Computed values

formula; symmetry; system; method; remark; result; experiment
stishovite (silicon dioxide); -; (100) face, 6.4 Å film; PBE+D3; doubtful: it includes the strain energy of another functional's geometry; surface formation energy 1.31 J/m²; SiO2 (amorphous): mean surface energy = 0.26 J/m² (siloxane (Si-O-Si) surface)
zincblende SiGe; -; (110) face, 17.8 Å film, hydrogen-capped; DFT-LDA; -; surface energy referenced to the bulk and molecular H2 0.195 J/m²; -
VTaO5; Pnma; neutral oxygen-site vacancy (v_O) (site 1 of 4), 28-atom cell; GGA-PBEsol; doubtful: the moment doesn't fit the electron count, so bands are partly filled on this k-mesh; "total spin magnetic moment of the cell 1.835 μ_B; largest local magnetic moment (spin contribution) 1.019 μ_B"; -
rutile vanadium dioxide; -; -; GGA-PBEsol; -; ΔEf -2.46 eV/atom; formation enthalpy = -713 kJ/mol (tetragonal)
Co2Ni2SiGe; Pm; -; GGA-PBE; -; "electronic density of states near the Fermi level (within about 0.4 eV) 0.741 states/eV per atom; spin polarization near the Fermi level -22.80 %; largest local magnetic moment (spin contribution) 0.594 μ_B"; -
NiPd; C2/m; (100) face, 12.8 Å film; GGA-PBEsol; -; magnetic moment per atom 0.55 μB per atom; -
CoNi4Al5; P4/m; (110) surface, 4.6 Å film; MACE-MPA-0 (machine-learned potential); -; surface formation energy 2.22 J/m²; -
SrBa3F4Cl4; I4mm; -; SevenNet-l3i5 (machine-learned potential); -; volume 23.4 Å3/atom; -
NiCo2Si6; Immm; -; GGA-PBE; -; electronic density of states near the Fermi level (within about 0.2 eV) 0.234 states/eV per atom; -
WGeSi; -; film, in (100) orientation,, about 8 Å thick, with Ta for the outermost Ge; GGA-PBEsol; -; electronic density of states near the Fermi level (within about 0.2 eV) 0.698 states/eV per atom; -
Ga2La; Imma; -; r2SCAN meta-GGA; -; theoretical electronic band gap 0.00 eV; Ga2La (P6/mmm): band gap = 0 eV (a metal, no gap)
ScBiSTe2; R3m; 2D form, 2 layers; HSE06 hybrid DFT; -; theoretical minimum direct band gap 0.331 eV; -
ZrHf2S2Se4; Cm; -; MACE-MPA-0+D3(BJ) (machine-learned potential); -; volume 23.3 Å3/atom; -
VCa2N3; C2/c; -; r2SCAN meta-GGA; -; theoretical minimum direct band gap 2.100 eV; -
As4SeS5; -; 2D form; GGA-PBE; -; VBM depth below vacuum 5.60 eV; -
Hf3S4Se2; P-3m1; arsenic incorporated on the sulfur sublattice (As_S) (site 1 of 2), 25% As; HSE06 hybrid DFT; doubtful; "total spin magnetic moment of the cell 0.123 μ_B; largest local magnetic moment (spin contribution) 0.054 μ_B"; -